Computed values

At the OFR2 level, Cr3PdN in Pm-3m, #221 shows a ρ of 7.93 g/cm3 and a N(E_F) of 0.62 per eV per atom. At the r²SCAN+U level, Cu7Co6ScO14 in R-3, #148 shows a ρ of 6.21 g/cm3 and a decomposition energy ΔE_d (compound minus competing phases) of 24 meV atom⁻¹.